Relaxed structures from a DFT study of P at the coincidence interface of Cu(111) with Ti(0001)

They can include metastable forms and reference structures, such as a clean host or a free molecule. Learned potentials proposed many of the starting structures, and made any amorphous part.

A periodic cell (Cu83PTi36), relaxed in r2SCAN with the first 21 atoms held:
120
Lattice="7.5846 4.379 0 -7.5846 4.379 0 0 0 23.9018" pbc="T T T"
Ti -0.795 1.485 19.975
Ti -3.324 2.944 19.976
Ti 1.733 2.944 19.976
Ti -5.852 4.404 19.991
Ti -0.795 4.404 19.991
Ti 4.261 4.404 19.991
Ti -3.324 5.864 19.975
Ti 1.733 5.864 19.975
Ti -0.795 7.323 19.976
Cu -2.06 2.221 22.222
Cu 0.474 2.211 22.222
Cu 2.997 2.221 22.222
Cu -3.33 4.401 22.222
Cu 1.727 4.401 22.222
Cu 6.783 4.401 22.222
Cu -2.054 6.59 22.222
Cu 0.469 6.6 22.222
Cu 3.002 6.59 22.222
Cu -5.852 4.404 22.43
Cu -0.795 4.404 22.43
Cu 4.261 4.404 22.43
Cu -0.794 1.485 0.443
Cu -3.323 5.865 0.442
Cu 1.736 5.866 0.442
Cu 1.735 1.505 0.486
Cu -4.569 3.666 0.486
Cu -2.074 3.667 0.487
Cu 0.487 3.666 0.487
Cu 2.982 3.667 0.487
Cu 5.543 3.666 0.486
Cu -0.793 5.884 0.486
Cu 4.263 5.885 0.486
Cu 0.454 8.045 0.487
Cu 0.469 0.758 2.535
Cu -0.792 2.941 2.533
Cu 4.262 2.942 2.534
Cu -4.584 5.137 2.536
Cu -2.061 5.137 2.533
Cu 0.475 5.139 2.533
Cu 2.997 5.138 2.534
Cu 5.53 5.137 2.534
Cu 1.735 7.323 2.536
Cu -3.321 2.947 2.555
Cu 1.735 2.947 2.555
Cu -0.794 7.325 2.555
Cu -2.052 2.214 4.603
Cu 0.473 2.217 4.608
Cu 3.001 2.214 4.607
Cu -5.848 4.406 4.601
Cu -3.319 4.408 4.608
Cu -0.791 4.406 4.587
Cu 1.738 4.413 4.603
Cu 4.266 4.406 4.594
Cu 6.796 4.41 4.606
Cu -2.06 6.594 4.603
Cu 0.472 6.596 4.609
Cu 2.997 6.597 4.606
Cu -0.784 1.489 6.678
Cu 1.735 1.488 6.674
Cu -4.577 3.684 6.674
Cu -2.04 3.671 6.659
Cu 0.478 3.693 6.66
Cu 3.007 3.678 6.656
Cu 5.534 3.681 6.656
Cu -3.318 5.866 6.678
Cu -0.801 5.862 6.66
Cu 1.739 5.873 6.678
Cu 4.266 5.867 6.656
Cu 0.48 8.053 6.674
Cu 0.465 0.722 8.737
Cu -3.295 2.939 8.716
Cu -0.738 2.953 8.739
Cu 1.741 2.973 8.715
Cu 4.293 2.956 8.724
Cu -2.071 5.094 8.741
Cu 3 5.117 8.723
Cu -4.604 5.172 8.736
Cu 0.449 5.179 8.741
Cu 5.516 5.156 8.723
Cu -0.806 7.317 8.716
Cu 1.782 7.336 8.739
Cu 0.573 2.062 10.822
Cu -1.984 2.337 10.801
Cu 3.075 2.362 10.811
Cu -3.51 4.405 10.826
Cu 1.607 4.413 10.799
Cu 6.639 4.4 10.808
Cu -1.982 6.476 10.8
Cu 3.097 6.462 10.809
Cu 0.568 6.763 10.825
Cu -0.785 4.405 10.893
Cu 4.271 4.405 10.857
P -5.853 4.413 11.001
Ti -5.042 2.987 13.085
Ti 0.022 3.012 13.106
Ti 5.085 2.988 13.073
Ti -7.482 4.409 13.089
Ti -2.407 4.391 13.108
Ti 2.625 4.396 13.075
Ti -5.026 5.811 13.088
Ti 0.003 5.809 13.107
Ti 5.075 5.826 13.072
Ti -0.805 1.491 15.306
Ti -3.329 2.939 15.31
Ti 1.735 2.942 15.311
Ti -3.317 5.869 15.307
Ti 1.732 5.857 15.306
Ti -0.8 7.326 15.311
Ti -5.851 4.404 15.374
Ti -0.795 4.404 15.389
Ti 4.262 4.404 15.351
Ti -2.482 1.476 17.744
Ti -5.013 2.949 17.745
Ti 0.05 2.945 17.749
Ti 5.103 2.949 17.745
Ti -7.526 4.405 17.744
Ti -2.475 4.401 17.749
Ti 2.586 4.402 17.744
Ti -5.008 5.853 17.745
Ti 0.047 5.859 17.75

A periodic cell (Cu83PTi36), relaxed in r2SCAN with the first 21 atoms held:
120
Lattice="7.5846 4.379 0 -7.5846 4.379 0 0 0 23.9018" pbc="T T T"
Ti -0.795 1.485 19.975
Ti -3.324 2.944 19.976
Ti 1.733 2.944 19.976
Ti -5.852 4.404 19.991
Ti -0.795 4.404 19.991
Ti 4.261 4.404 19.991
Ti -3.324 5.864 19.975
Ti 1.733 5.864 19.975
Ti -0.795 7.323 19.976
Cu -2.06 2.221 22.222
Cu 0.474 2.211 22.222
Cu 2.997 2.221 22.222
Cu -3.33 4.401 22.222
Cu 1.727 4.401 22.222
Cu 6.783 4.401 22.222
Cu -2.054 6.59 22.222
Cu 0.469 6.6 22.222
Cu 3.002 6.59 22.222
Cu -5.852 4.404 22.43
Cu -0.795 4.404 22.43
Cu 4.261 4.404 22.43
Cu -0.78 1.463 0.445
Cu -3.309 5.842 0.443
Cu 1.748 5.842 0.444
Cu 1.746 1.485 0.487
Cu -4.558 3.644 0.482
Cu -2.061 3.644 0.483
Cu 0.497 3.646 0.484
Cu 2.993 3.644 0.484
Cu 5.555 3.645 0.481
Cu -0.781 5.865 0.489
Cu 4.275 5.863 0.489
Cu 0.466 8.024 0.485
Cu 0.493 0.718 2.537
Cu -0.77 2.903 2.534
Cu 4.285 2.904 2.53
Cu -4.562 5.097 2.532
Cu -2.036 5.098 2.531
Cu 0.495 5.101 2.538
Cu 3.02 5.095 2.533
Cu 5.553 5.097 2.536
Cu 1.758 7.282 2.53
Cu -3.296 2.907 2.552
Cu 1.756 2.907 2.551
Cu -0.77 7.289 2.553
Cu -2.018 2.154 4.611
Cu 0.502 2.158 4.604
Cu 3.031 2.157 4.6
Cu -5.813 4.347 4.601
Cu -0.758 4.349 4.597
Cu 4.298 4.348 4.597
Cu -3.285 4.352 4.595
Cu 1.77 4.352 4.602
Cu 6.832 4.354 4.61
Cu -2.024 6.54 4.593
Cu 0.508 6.547 4.609
Cu 3.034 6.537 4.592
Cu -0.74 1.413 6.694
Cu 1.777 1.406 6.669
Cu -4.525 3.598 6.651
Cu -2.011 3.601 6.658
Cu 0.522 3.607 6.656
Cu 3.05 3.6 6.658
Cu 5.582 3.607 6.654
Cu -3.269 5.795 6.654
Cu -0.747 5.798 6.652
Cu 1.785 5.799 6.662
Cu 4.3 5.784 6.666
Cu 0.527 7.997 6.694
Cu -3.25 2.824 8.736
Cu 1.797 2.845 8.699
Cu -0.718 2.895 8.707
Cu 4.351 2.867 8.71
Cu -4.512 5.037 8.693
Cu -2.004 5.036 8.724
Cu 5.551 5.048 8.727
Cu 0.515 5.067 8.709
Cu -0.728 7.232 8.719
Cu 1.835 7.246 8.721
Cu 0.514 0.692 8.814
Cu 3.027 5.013 8.752
Cu 3.149 2.151 10.742
Cu -1.82 2.174 10.792
Cu -3.342 4.231 10.78
Cu 1.636 4.177 10.8
Cu 6.72 4.216 10.799
Cu -1.976 6.421 10.83
Cu 0.624 6.517 10.771
Cu -5.767 4.249 10.866
Cu 4.296 4.299 10.887
Cu -0.78 4.376 10.869
Cu 3.125 6.382 10.862
P 0.681 1.837 11.034
Ti 0.086 0.079 13.089
Ti -2.566 1.491 13.096
Ti 2.527 1.494 13.072
Ti -5.04 3.012 13.123
Ti -0.015 3.048 13.066
Ti 5.073 3.025 13.108
Ti -2.467 4.453 13.095
Ti 2.603 4.48 13.103
Ti -0.01 5.883 13.086
Ti -0.825 1.518 15.297
Ti -3.329 2.975 15.331
Ti 1.712 2.973 15.297
Ti -3.352 5.895 15.315
Ti 1.7 5.892 15.325
Ti -0.804 7.36 15.321
Ti -5.867 4.45 15.358
Ti 4.236 4.446 15.369
Ti -0.819 4.452 15.361
Ti 0.054 0.04 17.745
Ti -2.488 1.487 17.748
Ti 2.566 1.492 17.745
Ti -5.019 2.968 17.747
Ti 0.037 2.966 17.736
Ti 2.579 4.413 17.747
Ti 5.097 2.965 17.751
Ti -2.475 4.418 17.75
Ti 0.035 5.869 17.75

A periodic cell (Cu84PTi36), relaxed in r2SCAN with the first 21 atoms held:
121
Lattice="7.5846 4.379 0 -7.5846 4.379 0 0 0 23.9018" pbc="T T T"
Ti -0.795 1.485 19.975
Ti -3.324 2.944 19.976
Ti 1.733 2.944 19.976
Ti -5.852 4.404 19.991
Ti -0.795 4.404 19.991
Ti 4.261 4.404 19.991
Ti -3.324 5.864 19.975
Ti 1.733 5.864 19.975
Ti -0.795 7.323 19.976
Cu -2.06 2.221 22.222
Cu 0.474 2.211 22.222
Cu 2.997 2.221 22.222
Cu -3.33 4.401 22.222
Cu 1.727 4.401 22.222
Cu 6.783 4.401 22.222
Cu -2.054 6.59 22.222
Cu 0.469 6.6 22.222
Cu 3.002 6.59 22.222
Cu -5.852 4.404 22.43
Cu -0.795 4.404 22.43
Cu 4.261 4.404 22.43
Cu -0.79 1.464 0.435
Cu -3.318 5.842 0.437
Cu 1.738 5.842 0.435
Cu 1.74 1.485 0.481
Cu -4.567 3.644 0.477
Cu -2.071 3.644 0.478
Cu 0.49 3.643 0.476
Cu 2.986 3.644 0.479
Cu 5.546 3.644 0.477
Cu -0.789 5.864 0.481
Cu 4.266 5.866 0.482
Cu 0.458 8.022 0.477
Cu 0.475 0.717 2.517
Cu -3.316 2.911 2.542
Cu -0.787 2.903 2.518
Cu 1.743 2.907 2.54
Cu 4.27 2.904 2.521
Cu -4.576 5.097 2.523
Cu -2.053 5.097 2.523
Cu 0.48 5.094 2.521
Cu 3.003 5.098 2.523
Cu 5.534 5.099 2.52
Cu -0.787 7.286 2.537
Cu 1.741 7.28 2.518
Cu -2.047 2.162 4.585
Cu 0.48 2.158 4.578
Cu 3.015 2.159 4.588
Cu -5.838 4.347 4.574
Cu -0.782 4.345 4.58
Cu 1.749 4.349 4.589
Cu -3.308 4.357 4.594
Cu 4.274 4.352 4.581
Cu 6.8 4.353 4.576
Cu -2.047 6.54 4.584
Cu 0.482 6.532 4.578
Cu 3.009 6.54 4.585
Cu -0.782 1.417 6.638
Cu 1.749 1.411 6.627
Cu -4.567 3.611 6.64
Cu 0.487 3.599 6.639
Cu 3.024 3.6 6.649
Cu 5.544 3.61 6.636
Cu -0.785 5.781 6.633
Cu 1.752 5.792 6.639
Cu 4.277 5.796 6.648
Cu 0.482 7.974 6.616
Cu -2.043 3.6 6.653
Cu -3.299 5.803 6.662
Cu 0.489 0.643 8.66
Cu 1.759 2.846 8.686
Cu -3.318 2.862 8.716
Cu -0.758 2.864 8.715
Cu 4.319 2.882 8.737
Cu -2.051 5.03 8.731
Cu 3.006 5.03 8.706
Cu -4.564 5.072 8.702
Cu 0.479 5.055 8.687
Cu 5.537 5.064 8.711
Cu -0.784 7.2 8.669
Cu 1.765 7.249 8.679
Cu 0.546 2.003 10.739
Cu 6.799 4.169 10.664
Cu 3.073 2.214 10.774
Cu -2.043 2.25 10.759
Cu -5.785 4.325 10.775
Cu -3.392 4.299 10.827
Cu -0.774 4.348 10.829
Cu 1.634 4.257 10.76
Cu 3.001 6.413 10.775
Cu 0.566 6.549 10.752
Cu 4.254 4.347 10.859
Cu -2.024 6.408 10.876
P -1.203 1.034 12.46
Ti 0.045 3.037 12.999
Ti -4.907 3.223 13.042
Ti 2.642 1.577 13.137
Ti 5.241 3.279 13.114
Ti 2.495 4.308 13.103
Ti -2.394 4.594 13.143
Ti -0.005 5.782 13.073
Ti 0.516 8.443 13.15
Ti 4.352 6.127 13.223
Ti -0.919 1.388 15.083
Ti 1.82 6.02 15.247
Ti -3.288 5.985 15.333
Ti 1.624 2.927 15.394
Ti -0.732 4.37 15.387
Ti 4.173 4.396 15.41
Ti -0.781 7.27 15.382
Ti -3.314 3.117 15.54
Ti -5.773 4.489 15.509
Ti 0.056 0.069 17.718
Ti -2.475 1.476 17.721
Ti -0.017 2.893 17.723
Ti 2.55 4.425 17.745
Ti 0.079 5.836 17.745
Ti -5.045 2.95 17.766
Ti 5.1 2.988 17.768
Ti -2.448 4.485 17.773
Ti -4.967 5.875 17.771

A periodic cell (Cu84PTi36), relaxed in r2SCAN with the first 21 atoms held:
121
Lattice="7.5846 4.379 0 -7.5846 4.379 0 0 0 23.9018" pbc="T T T"
Ti -0.795 1.485 19.975
Ti -3.324 2.944 19.976
Ti 1.733 2.944 19.976
Ti -5.852 4.404 19.991
Ti -0.795 4.404 19.991
Ti 4.261 4.404 19.991
Ti -3.324 5.864 19.975
Ti 1.733 5.864 19.975
Ti -0.795 7.323 19.976
Cu -2.06 2.221 22.222
Cu 0.474 2.211 22.222
Cu 2.997 2.221 22.222
Cu -3.33 4.401 22.222
Cu 1.727 4.401 22.222
Cu 6.783 4.401 22.222
Cu -2.054 6.59 22.222
Cu 0.469 6.6 22.222
Cu 3.002 6.59 22.222
Cu -5.852 4.404 22.43
Cu -0.795 4.404 22.43
Cu 4.261 4.404 22.43
Cu -0.816 1.475 0.438
Cu -3.343 5.854 0.439
Cu 1.712 5.854 0.437
Cu 1.713 1.497 0.479
Cu -4.59 3.654 0.479
Cu -2.095 3.658 0.476
Cu 0.468 3.654 0.48
Cu 2.962 3.656 0.477
Cu 5.523 3.653 0.48
Cu -0.814 5.875 0.479
Cu 4.241 5.874 0.477
Cu 0.434 8.036 0.476
Cu 0.43 0.741 2.519
Cu -3.36 2.927 2.535
Cu -0.831 2.925 2.519
Cu 1.698 2.928 2.544
Cu 4.226 2.922 2.521
Cu -4.623 5.118 2.521
Cu -2.096 5.118 2.521
Cu 0.435 5.117 2.524
Cu 2.957 5.116 2.518
Cu 5.489 5.117 2.52
Cu -0.83 7.306 2.54
Cu 1.696 7.302 2.521
Cu -2.112 2.187 4.578
Cu 0.414 2.191 4.586
Cu 2.948 2.186 4.588
Cu -5.905 4.379 4.576
Cu -3.373 4.381 4.578
Cu -0.844 4.377 4.582
Cu 1.682 4.38 4.592
Cu 4.206 4.375 4.577
Cu 6.736 4.384 4.581
Cu -2.11 6.568 4.586
Cu 0.419 6.565 4.589
Cu 2.943 6.566 4.579
Cu -0.869 1.459 6.643
Cu 1.659 1.455 6.638
Cu -4.651 3.646 6.624
Cu -2.126 3.634 6.633
Cu 2.93 3.634 6.648
Cu 5.458 3.648 6.635
Cu -3.383 5.829 6.642
Cu -0.861 5.822 6.646
Cu 4.189 5.825 6.635
Cu 0.397 8.024 6.631
Cu 0.406 3.646 6.653
Cu 1.67 5.831 6.651
Cu 0.365 0.71 8.696
Cu -3.417 2.89 8.685
Cu -0.859 2.916 8.71
Cu 1.638 2.903 8.724
Cu 4.204 2.909 8.698
Cu -4.683 5.117 8.678
Cu -2.147 5.054 8.7
Cu 0.394 5.11 8.728
Cu 2.912 5.052 8.713
Cu 5.431 5.102 8.706
Cu -0.889 7.272 8.682
Cu 1.648 7.316 8.669
Cu -2.063 2.232 10.743
Cu -3.538 4.348 10.743
Cu 2.778 6.472 10.673
Cu 0.398 2.093 10.824
Cu 2.956 2.265 10.765
Cu 6.619 4.309 10.769
Cu -5.947 4.422 10.777
Cu -0.853 4.376 10.83
Cu -2.131 6.426 10.76
Cu 0.382 6.661 10.765
Cu 1.554 4.319 10.882
Cu 4.201 4.352 10.852
P -3.515 2.369 12.463
Ti 0.232 0.248 13.038
Ti -2.394 4.443 13.006
Ti 2.62 1.591 13.134
Ti 0.178 3.114 13.139
Ti 2.8 4.688 13.117
Ti 0.002 5.775 13.081
Ti -2.516 7.205 13.099
Ti 5.71 5.349 13.217
Ti 2.041 7.557 13.157
Ti -3.348 2.789 15.083
Ti -0.703 7.478 15.249
Ti 1.819 3.038 15.335
Ti 4.304 4.327 15.408
Ti -0.853 4.437 15.391
Ti -3.281 5.767 15.39
Ti 1.681 5.852 15.384
Ti -0.651 1.581 15.538
Ti -5.816 4.518 15.508
Ti -2.486 1.485 17.72
Ti -4.97 2.972 17.72
Ti -2.487 4.321 17.724
Ti 0.014 5.876 17.746
Ti -2.444 7.31 17.746
Ti 2.571 1.526 17.771
Ti 0.109 3.01 17.774
Ti -7.511 4.374 17.765
Ti 2.622 4.42 17.768

A periodic cell (Cu84PTi36), relaxed in r2SCAN with the first 21 atoms held:
121
Lattice="7.5846 4.379 0 -7.5846 4.379 0 0 0 23.9018" pbc="T T T"
Ti -0.795 1.485 19.975
Ti -3.324 2.944 19.976
Ti 1.733 2.944 19.976
Ti -5.852 4.404 19.991
Ti -0.795 4.404 19.991
Ti 4.261 4.404 19.991
Ti -3.324 5.864 19.975
Ti 1.733 5.864 19.975
Ti -0.795 7.323 19.976
Cu -2.06 2.221 22.222
Cu 0.474 2.211 22.222
Cu 2.997 2.221 22.222
Cu -3.33 4.401 22.222
Cu 1.727 4.401 22.222
Cu 6.783 4.401 22.222
Cu -2.054 6.59 22.222
Cu 0.469 6.6 22.222
Cu 3.002 6.59 22.222
Cu -5.852 4.404 22.43
Cu -0.795 4.404 22.43
Cu 4.261 4.404 22.43
Cu -0.795 1.486 0.434
Cu -3.32 5.864 0.435
Cu 1.736 5.866 0.435
Cu 1.736 1.508 0.477
Cu -4.568 3.668 0.474
Cu -2.072 3.665 0.475
Cu 0.49 3.665 0.476
Cu 2.98 3.665 0.478
Cu 5.544 3.664 0.475
Cu -0.791 5.885 0.475
Cu 4.262 5.884 0.474
Cu 0.453 8.047 0.476
Cu 0.468 0.762 2.517
Cu -3.32 2.947 2.525
Cu -0.788 2.941 2.516
Cu 1.736 2.947 2.547
Cu 4.262 2.94 2.517
Cu -4.583 5.142 2.517
Cu -2.051 5.134 2.515
Cu 0.479 5.136 2.517
Cu 2.995 5.135 2.517
Cu 5.524 5.133 2.516
Cu -0.792 7.326 2.53
Cu 1.736 7.33 2.515
Cu -2.053 2.214 4.562
Cu 0.475 2.221 4.599
Cu 2.998 2.216 4.6
Cu -5.851 4.424 4.577
Cu -3.315 4.411 4.561
Cu -0.771 4.403 4.577
Cu 1.741 4.405 4.6
Cu 4.255 4.393 4.578
Cu 6.79 4.41 4.567
Cu -2.053 6.592 4.566
Cu 0.479 6.6 4.566
Cu 2.999 6.597 4.562
Cu -0.789 1.48 6.627
Cu -4.586 3.695 6.594
Cu -2.033 3.679 6.593
Cu 5.539 3.668 6.617
Cu -3.304 5.872 6.626
Cu -0.776 5.877 6.614
Cu 1.737 5.877 6.628
Cu 4.262 5.853 6.594
Cu 0.468 8.061 6.616
Cu 1.733 1.509 6.694
Cu 0.5 3.678 6.695
Cu 2.996 3.661 6.697
Cu -3.312 2.95 8.565
Cu -2.012 5.128 8.643
Cu 5.508 5.116 8.649
Cu 1.737 7.365 8.649
Cu 0.477 0.7 8.713
Cu -0.785 2.892 8.667
Cu 4.328 2.978 8.716
Cu -4.527 5.17 8.665
Cu 0.428 5.173 8.711
Cu 2.96 5.169 8.668
Cu -0.784 7.33 8.718
Cu 1.743 2.952 8.927
Cu -2.233 2.104 10.645
Cu -3.117 4.313 10.634
Cu 3 6.819 10.644
Cu -0.678 3.898 10.894
Cu 6.041 4.106 10.887
Cu 3.766 4.574 10.9
Cu -5.449 4.754 10.893
Cu -1.418 6.103 10.882
Cu 0.586 7.404 10.886
Cu 0.038 1.518 10.956
Cu 1.359 5.146 10.953
Cu -3.766 6.565 10.956
P 1.732 2.955 11.265
Ti -2.447 1.458 13.049
Ti -5.054 2.924 13.048
Ti -2.484 4.447 13.046
Ti 0.001 5.893 13.116
Ti -2.432 7.344 13.119
Ti 0.038 8.728 13.122
Ti 2.508 1.473 13.202
Ti 0.061 3 13.203
Ti 2.618 4.356 13.208
Ti -0.792 1.474 15.339
Ti -3.329 2.941 15.275
Ti -3.325 5.876 15.336
Ti 1.713 5.864 15.338
Ti 1.727 2.944 15.444
Ti -5.857 4.356 15.366
Ti -0.841 4.432 15.364
Ti 4.305 4.423 15.368
Ti -0.799 7.32 15.396
Ti -2.479 1.474 17.744
Ti -5.015 2.947 17.744
Ti -2.473 4.407 17.743
Ti 0.025 2.962 17.766
Ti 5.084 2.952 17.756
Ti -7.516 4.415 17.755
Ti 2.606 4.413 17.766
Ti -5.014 5.833 17.765
Ti 0.05 5.837 17.756

A periodic cell (Cu84PTi36), relaxed in r2SCAN with the first 21 atoms held:
121
Lattice="7.5846 4.379 0 -7.5846 4.379 0 0 0 23.9018" pbc="T T T"
Ti -0.795 1.485 19.975
Ti -3.324 2.944 19.976
Ti 1.733 2.944 19.976
Ti -5.852 4.404 19.991
Ti -0.795 4.404 19.991
Ti 4.261 4.404 19.991
Ti -3.324 5.864 19.975
Ti 1.733 5.864 19.975
Ti -0.795 7.323 19.976
Cu -2.06 2.221 22.222
Cu 0.474 2.211 22.222
Cu 2.997 2.221 22.222
Cu -3.33 4.401 22.222
Cu 1.727 4.401 22.222
Cu 6.783 4.401 22.222
Cu -2.054 6.59 22.222
Cu 0.469 6.6 22.222
Cu 3.002 6.59 22.222
Cu -5.852 4.404 22.43
Cu -0.795 4.404 22.43
Cu 4.261 4.404 22.43
Cu -0.795 1.486 0.434
Cu -3.321 5.863 0.435
Cu 1.736 5.866 0.435
Cu 1.734 1.508 0.476
Cu -4.569 3.667 0.473
Cu -2.073 3.666 0.473
Cu 0.49 3.666 0.476
Cu 2.981 3.664 0.477
Cu 5.544 3.663 0.477
Cu -0.79 5.886 0.477
Cu 4.263 5.884 0.473
Cu 0.452 8.046 0.478
Cu 0.464 0.762 2.518
Cu -3.321 2.947 2.52
Cu -0.789 2.944 2.513
Cu 1.735 2.946 2.544
Cu 4.262 2.936 2.519
Cu -4.587 5.14 2.514
Cu -2.052 5.135 2.516
Cu 0.48 5.139 2.519
Cu 2.997 5.132 2.514
Cu 5.524 5.132 2.517
Cu -0.793 7.326 2.538
Cu 1.734 7.329 2.516
Cu -2.053 2.218 4.555
Cu 0.473 2.225 4.594
Cu 2.995 2.213 4.596
Cu -5.858 4.422 4.578
Cu -3.321 4.41 4.554
Cu -0.771 4.407 4.577
Cu 1.744 4.405 4.596
Cu 4.257 4.389 4.579
Cu 6.788 4.411 4.579
Cu -2.054 6.59 4.578
Cu 0.478 6.6 4.578
Cu 3.001 6.595 4.554
Cu -0.792 1.503 6.624
Cu -4.594 3.685 6.585
Cu -2.041 3.692 6.586
Cu 5.536 3.667 6.633
Cu -3.323 5.86 6.624
Cu -0.777 5.878 6.632
Cu 1.754 5.868 6.625
Cu 4.273 5.854 6.585
Cu 0.465 8.063 6.632
Cu 1.719 1.51 6.688
Cu 0.505 3.689 6.688
Cu 3 3.651 6.689
Cu -3.315 2.951 8.566
Cu 0.408 0.745 8.709
Cu 4.321 2.897 8.711
Cu -0.789 3 8.664
Cu -4.619 5.114 8.666
Cu 3.051 5.118 8.665
Cu 5.546 5.138 8.652
Cu -2.053 5.151 8.652
Cu 0.499 5.212 8.71
Cu -0.787 7.33 8.731
Cu 1.733 7.323 8.652
Cu 1.741 2.954 8.922
Cu -4.588 3.457 10.654
Cu -2.237 3.794 10.653
Cu 4.464 5.969 10.652
Cu -0.68 2.002 10.896
Cu 3.821 3.711 10.94
Cu 6.169 4.178 10.891
Cu 0.037 4.375 10.938
Cu -6.228 5.132 10.943
Cu 2.135 5.519 10.901
Cu -3.817 5.701 10.904
Cu -1.544 6.171 10.889
Cu 0.587 7.249 10.889
P 1.735 2.942 11.264
Ti -2.469 1.444 13.055
Ti -5.048 2.957 13.052
Ti -7.578 4.374 13.12
Ti -2.45 4.436 13.054
Ti 0.044 5.916 13.118
Ti -2.433 7.304 13.117
Ti 2.618 1.531 13.205
Ti 0.067 2.889 13.202
Ti 2.517 4.417 13.204
Ti -3.326 2.946 15.278
Ti -5.862 4.404 15.337
Ti -0.791 4.415 15.337
Ti 4.267 4.394 15.337
Ti -0.831 1.462 15.371
Ti 1.728 2.948 15.442
Ti -3.281 5.851 15.372
Ti 1.725 5.916 15.371
Ti -0.8 7.324 15.392
Ti -2.5 1.465 17.745
Ti -5.01 2.975 17.745
Ti -2.451 4.394 17.744
Ti 0.029 2.959 17.766
Ti 5.087 2.968 17.756
Ti -7.504 4.407 17.755
Ti 2.603 4.414 17.765
Ti -5.011 5.839 17.765
Ti 0.039 5.834 17.754

A periodic cell (Cu84Ti36), relaxed in r2SCAN with the first 21 atoms held:
120
Lattice="7.5846 4.379 0 -7.5846 4.379 0 0 0 23.9018" pbc="T T T"
Ti -0.795 1.485 19.975
Ti -3.324 2.944 19.976
Ti 1.733 2.944 19.976
Ti -5.852 4.404 19.991
Ti -0.795 4.404 19.991
Ti 4.261 4.404 19.991
Ti -3.324 5.864 19.975
Ti 1.733 5.864 19.975
Ti -0.795 7.323 19.976
Cu -2.06 2.221 22.222
Cu 0.474 2.211 22.222
Cu 2.997 2.221 22.222
Cu -3.33 4.401 22.222
Cu 1.727 4.401 22.222
Cu 6.783 4.401 22.222
Cu -2.054 6.59 22.222
Cu 0.469 6.6 22.222
Cu 3.002 6.59 22.222
Cu -5.852 4.404 22.43
Cu -0.795 4.404 22.43
Cu 4.261 4.404 22.43
Cu -0.794 1.486 0.444
Cu -3.322 5.865 0.444
Cu 1.735 5.865 0.444
Cu 1.735 1.505 0.486
Cu -4.569 3.666 0.485
Cu -2.074 3.666 0.486
Cu 0.487 3.666 0.486
Cu 2.982 3.666 0.486
Cu 5.544 3.666 0.485
Cu -0.793 5.884 0.486
Cu 4.263 5.884 0.486
Cu 0.454 8.045 0.486
Cu 0.468 0.758 2.534
Cu -0.795 2.942 2.535
Cu 4.262 2.942 2.535
Cu -4.585 5.136 2.535
Cu -2.061 5.136 2.534
Cu 0.472 5.136 2.535
Cu 2.996 5.136 2.534
Cu 5.528 5.136 2.535
Cu 1.734 7.321 2.535
Cu -3.323 2.946 2.551
Cu 1.734 2.945 2.552
Cu -0.795 7.324 2.551
Cu -2.058 2.216 4.604
Cu 0.47 2.217 4.603
Cu 2.999 2.216 4.604
Cu -5.849 4.406 4.6
Cu -3.32 4.407 4.604
Cu -0.793 4.406 4.6
Cu 1.736 4.407 4.604
Cu 4.264 4.405 4.6
Cu 6.792 4.407 4.604
Cu -2.058 6.596 4.603
Cu 0.471 6.595 4.604
Cu 2.998 6.596 4.603
Cu -0.79 1.49 6.661
Cu 1.735 1.488 6.666
Cu -4.58 3.681 6.665
Cu -2.052 3.676 6.665
Cu 0.476 3.681 6.665
Cu 3.004 3.676 6.666
Cu 5.532 3.681 6.665
Cu -3.318 5.869 6.661
Cu -0.794 5.866 6.666
Cu 1.738 5.869 6.661
Cu 4.263 5.866 6.665
Cu 0.476 8.055 6.666
Cu 0.457 0.745 8.733
Cu -3.318 2.948 8.73
Cu -0.769 2.942 8.732
Cu 1.738 2.948 8.731
Cu 4.287 2.942 8.732
Cu -2.071 5.124 8.733
Cu 2.985 5.124 8.733
Cu -4.587 5.16 8.733
Cu 0.47 5.16 8.733
Cu 5.526 5.16 8.733
Cu -0.79 7.327 8.73
Cu 1.759 7.321 8.732
Cu 1.624 1.492 10.814
Cu -2.005 3.581 10.81
Cu 3.051 3.581 10.811
Cu -4.532 3.772 10.812
Cu 0.524 3.772 10.812
Cu 5.58 3.772 10.812
Cu -0.904 5.871 10.813
Cu 4.152 5.871 10.813
Cu 0.523 7.96 10.81
Cu -0.794 1.486 10.888
Cu -3.322 5.865 10.888
Cu 1.734 5.865 10.888
Ti 0.022 0.063 13.095
Ti -2.429 1.485 13.098
Ti 0.031 2.897 13.096
Ti -2.505 4.441 13.095
Ti 2.55 4.442 13.096
Ti -4.956 5.865 13.099
Ti 0.1 5.864 13.098
Ti -2.498 7.276 13.095
Ti 2.559 7.277 13.095
Ti -3.325 2.944 15.318
Ti 1.731 2.944 15.319
Ti -5.853 4.402 15.312
Ti -0.795 4.401 15.312
Ti 4.26 4.4 15.312
Ti -0.797 7.323 15.317
Ti -0.795 1.484 15.372
Ti -3.322 5.862 15.371
Ti 1.734 5.865 15.371
Ti -2.503 1.468 17.745
Ti -5.006 2.974 17.746
Ti 0.05 2.972 17.746
Ti 5.106 2.973 17.746
Ti -7.506 4.389 17.746
Ti -2.45 4.389 17.746
Ti 2.606 4.39 17.746
Ti -5.03 5.847 17.745
Ti 0.026 5.847 17.745
